{"compound": "KBN2H6", "space_group": "P21", "system": "electrons", "method": "HSE06 + SOC", "Seebeck coefficient (1e+18 cm⁻³ doping, 900 K) [μV K⁻¹]": -729, "Seebeck coefficient (1e+19 cm⁻³ doping, 900 K) [μV K⁻¹]": -531, "Seebeck coefficient (1e+20 cm⁻³ doping, 900 K) [μV K⁻¹]": -334, "Seebeck coefficient (1e+21 cm⁻³ doping, 900 K) [μV K⁻¹]": -148}
{"compound": "Al2Ga2Ca", "space_group": "I4/mmm", "method": "r2SCAN", "square root of the per-axis mean-square displacement (MSD) of Ca at 0 K [Å]": 0.056, "square root of the per-axis mean-square displacement (MSD) of Ga at 0 K [Å]": 0.045, "square root of the per-axis mean-square displacement (MSD) of Al at 0 K [Å]": 0.055}